{"compound": "Sc₅Pb₃", "space_group": "P6₃/mcm", "method": "r²SCAN", "ρλ along the worst axis [×10⁻¹⁶ Ω m²]": 48.0, "spin polarization of the current [%]": 36}